non-crystalline Sn14.8In9.5Ge8.8Ga2.1O64.7; r2SCAN with HSE06's shift (remark: a learned potential made the glass); calculated E_Tauc: 2.52 eV; refractive index (633 nm): 2.017
amorphous Si oxynitride with 32% N; a learned potential; mass density: 2.551 g/cc; total atomic number density: 76.68 atoms/nm³; cation coordination number (average): 3.995
non-crystalline Ti23.6Nb5.8Si2.9O67.6; r2SCAN+rVV10 (remark: a learned potential made the glass); mass density: 3.944 g/cc; E-modulus: 113 GPa; avg. CN of cations: 5.56; mean bond length: 1.927 Å; energy of formation: -3.16 eV atom⁻¹
amorphous Hf54Zr46 oxynitride with 33% N; r2SCAN+rVV10 (remark: a learned potential made the glass); mass density: 7.814 g/cc; E-modulus: 156 GPa; avg. CN of cations: 6.03; mean bond length: 2.134 Å; energy of formation: -2.99 eV atom⁻¹
non-crystalline Sn18.3Zn11.3W5.6O64.8; r2SCAN with HSE06's shift (remark: a learned potential made the glass); calculated E_Tauc: 3.06 eV; refractive index (633 nm): 2.041
non-crystalline Al14B14Si13.1O40.7N18.3; r2SCAN with HSE06's shift (remark: a learned potential made the glass); calculated E_Tauc: 5.67 eV; refractive index (633 nm): 1.699
non-crystalline BN:H (49 at.% B, 21 at.% N and 30 at.% H, 2.272 g/cc); r2SCAN with HSE06's shift (remark: a learned potential made the glass; this method failed a lab check: refractive index); refractive index (633 nm): 2.610
non-crystalline germanium-tellurium-selenium-sulfur (32 at.% Ge, 21 at.% Te, 28 at.% Se and 19 at.% S); r2SCAN with HSE06's shift (remark: a learned potential made the glass; this method failed a lab check: Tauc gap, between like materials); calculated E_Tauc: 1.16 eV
amorphous nickel-iridium-tantalum (67 at.% Ni, 22 at.% Ir and 11 at.% Ta); r²SCAN (remark: a learned potential made the glass); mass density: 13.69 g/cc; average coordination number Z: 12.0; mean bond length: 2.572 Å; energy of formation: -0.0336 eV atom⁻¹
non-crystalline Hf28.5Sc7.3Zr2.7O38.2N23.4; r²SCAN (remark: a learned potential made the glass); ε_s: 23.0
amorphous cobalt-zirconium (82 at.% Co and 18 at.% Zr); r²SCAN (remark: a learned potential made the glass); mass density: 8.361 g/cc; average coordination number Z: 12.4; mean bond length: 2.630 Å; energy of formation: -0.0193 eV atom⁻¹
non-crystalline SiBC:H (25 at.% Si, 58 at.% B, 8 at.% C and 9 at.% H, 1.777 g/cc); r2SCAN+rVV10 (remark: a learned potential made the glass); E-modulus: 111 GPa; average coordination number Z: 4.92; mean bond length: 1.899 Å; energy of formation: 0.307 eV atom⁻¹; p: -4.0 GPa